Simulation summary

HSE06-D3//r2SCAN+rVV10 run on AlMe2Cl adsorbed on dried amorphous SiO2, with strained, exposed Si and 1.4 free OH per nm², molecular adsorbate, areal density 0.69 nm⁻² (remark: the same calculation in r2SCAN+rVV10 missed its lab check; one small patch, and a learned potential made the glass; counts from the monomer, though the vapour can be largely dimers; the surface is metastable, as it has a lower form; at best metastable, as a reacted form is lower in r2SCAN+rVV10) finished: adsorption energy (negative if bound) = -1.82 eV